compound & space group & theory & result \\
\hline
Li3Sc3Mo4S14 & P1 & r²SCAN & calculated density 3.49 g/cm3; energy above the convex hull of competing phases 69 meV per atom; cohesive energy 4.79 eV/atom \\
CaAgWReO8 & P2/c & r²SCAN & shear modulus 23 GPa; E 61 GPa \\
BeGaBO4 & I-4 & HSE06 & calculated minimum vertical gap between the valence and conduction bands 6.72 eV \\
CdZnTe2 & I-42d & HSE06 & calculated minimum vertical gap between the valence and conduction bands 1.88 eV \\